Computed values

At the rev-vdW-DF2 on r2SCAN+rVV10 geometries level, the reaction In-O + H2 → In-H + H-O of one molecule with one In-O bond in InGaZnO₄ glass (at one 2.19 Å bond picked as typical, with the attacked In bonded to 6 O, and the leaving O to 4 In at angles of 108°, 112° and 139° to the bond) (remark: not checked against measurements; a learned potential made the glass; the search is unsure in glasses with a metal) shows an energy of the molecule beside the bond before it reacts (relative to the free gas and the empty glass) of 0.71 eV.

According to DFT-HSE06, substitutional Hg on the Hf site (HgHf) in m-HfO₂ (charge -3, spin 1/2, about C1 symmetry, nucleus: O with 2 Hf at 1.93 to 2.01 Å and 1 Hg at 2.28 Å, 2.28 Å from the atom with the most spin) (remark: this charge is never the stable one) has a principal ¹⁷O hyperfine value (smallest in size) of -72.1 MHz, a principal ¹⁷O hyperfine value (middle in size) of -72.2 MHz, a principal ¹⁷O hyperfine value (largest in size) of -92.2 MHz and a core-polarization part of the isotropic ¹⁷O hyperfine coupling of 4.30 MHz.

According to harmonic transition-state theory on optB88-vdW//rev-vdW-DF2, the reaction Si₃H₈* → SiH₃SiH₂SiH₂* + H* on Ru/Si-terminated CsCl-type RuSi(110) precovered with 12.3 O per nm² (0.97 nm² cell) (remark: the same calculation in rev-vdW-DF2 missed its lab check on clean surfaces' barriers; the surface itself rearranges; an adsorbed state may be short-lived; the layer rearranges into a lower form than its reference; the layer has a lower arrangement that the search missed; counts from the reactant's rearranged layer; the search may have missed a lower arrangement of the layer; may include a further rebuilding of the surface) has a log10 of the backward rate constant in s⁻¹ (300 °C, per site at unit coverages) of 8.8.

According to HISS, interstitial O near the interface of HfO2/SiO2 on Si0.5Ge0.5(001) strained to Si (6.7 Å into the Si0.5Ge0.5 from interface 1, the upper (001) face of Si0.5Ge0.5 against SiO2, bonded to 2 Si at charge 0) (remark: one site in one model; shallow levels aren't counted) has a stable charge across the gap of Si0.5Ge0.5 of 0.00 e.

According to rev-vdW-DF2, CH₃CHCH₂ adsorbed on the ZrAl₃(110) surface, D0₂₃ structure, Al-terminated has a zero-point energy change on adsorption of 0.01 eV, a net Bader charge on the adsorbate of -1.35 e, a work function change on adsorption (one adsorbate per 1.47 nm²) of 0.17 eV and a highest harmonic wavenumber of the adsorbate of 2966 cm-1.

According to PBE0-D3(BJ)/SMD//B3LYP-D4, acid hydrolysis of the Si–N bond in the silicon nitride cluster model Si(NH₂)₂(OH)-NHSiH₃ by H₃O⁺ in aqueous solution (6 further explicit waters, etchant at 1 mol/L, associative path) (remark: this method missed its lab check; in ωB97M-V/SMD it lies below a neighboring minimum, so is no barrier from that side) has a Gibbs energy of the third transition state relative to the separated reactants (2 H transfers, 25 °C) of -27.4 kJ/mol and a Gibbs energy of the fourth transition state relative to the separated reactants (2 H transfers, 25 °C) of -35.4 kJ/mol.

At the r2SCAN+rVV10 level, the reaction Si-O + H2S → Si-SH + H-O of one molecule with one Si-O bond in organosilicate glass (SiCOH) with 25% of its bridges as Si-CH₂-Si (Si₃₂C₁₆O₄₈H₃₂ model) (at the bond with the lowest transition state found) (remark: barely checked against measurements; the glass is a bond-switching model; probably about 0.2 eV too low, to judge by coupled cluster on molecules) shows an activation barrier (from the molecule's lowest state beside the bond) of 1.59 eV.

According to HSE06 + one-dimensional multiphonon theory, interstitial W in α-Al2O3 (space group R-3c) (net spin 1 μB at charge -1 and 0 μB at charge -2) (remark: one charge is never the lowest (negative U); such values missed their lab check badly, and real capture can be far faster) has a direct multiphonon capture cross-section at 300 K (electron capture at charge -1) of 6.8e-18 cm², a direct multiphonon capture cross-section at 150 K (electron capture at charge -1) of 1.8e-18 cm², a direct multiphonon capture cross-section at 450 K (electron capture at charge -1) of 1.2e-17 cm², a direct multiphonon capture coefficient at 300 K (electron capture at charge -1) of 1.3e-10 cm³/s and an activation energy of the capture cross-section near 300 K (electron capture at charge -1) of 0.04 eV.

According to DD-PBE0 on HSE06 geometries, interstitial Ir in beta-Si3N4 (space group P63/m) (charge -2, spin 1/2, about C3h symmetry, nucleus: Ir with 3 Si at 2.45 Å and 3 N at 2.57 Å, part of the defect and with the most spin) (remark: transition-metal guests' couplings missed their lab check; this charge is never the stable one; the orbital term is left out, and may be large; the isotropic part lacks core polarization) has an axial ¹⁹³Ir hyperfine coupling b (A∥ = a + 2b) of -2.67 MHz.

At the r2SCAN ΔSCF on r2SCAN+rVV10 geometries level, a surface Ga atom (bonded to 4 O; 0.3 Å below the adsorbate-free surface's top heavy atom) beside intact adsorbed hexafluoroacetylacetone (enol) on clean β-Ga₂O₃(010) surface (coverage 0.73 per nm²) (remark: its lab check passed, but had no case like this; the surface is metastable, as it has a lower form; at best metastable, as a reacted form is lower; a bond of the surface opens) shows a core-level Ga 2p3/2 binding-energy shift (relative to the substrate's own line) of 0.43 eV, an initial-state part of the Ga 2p3/2 shift (relative to the substrate's own line) of 0.44 eV and a final-state (screening) part of the Ga 2p3/2 shift (relative to the substrate's own line) of -0.01 eV.

At the DD-r2SCAN level, C on O's site next to P on Si's site in α-quartz SiO2 (space group P3221) (in its lowest form at each charge) (remark: the supercell may bias an open shell's anisotropy; not checked against measurements) shows a slope of the formation energy with tensile biaxial strain in the (001) plane (charge 0) of -7 meV/%, a slope of the formation energy with tensile strain under uniaxial stress along [100] (charge 0, minimum over orientations) of -23 meV/% and a slope of the formation energy with tensile strain under uniaxial stress along [100] (charge 0, maximum over orientations) of 25 meV/%.

According to HSE06 on r2SCAN geometries, a Ga atom (bonded to 4 O; 3.24 Å from the defect) at interstitial H (charge +1; as a hydroxyl; nearest metals Zn at 2.3 Å, Ga at 2.4 Å, Zn at 2.5 Å, Ga at 2.7 Å and Ga at 3.2 Å) in a-GaZnO (Ga:Zn = 2:1) (remark: such values missed their lab check; a learned potential made the glass; includes a lasting rearrangement of the glass) has a quadrupole coupling C_Q of ⁷¹Ga of -16.6 MHz.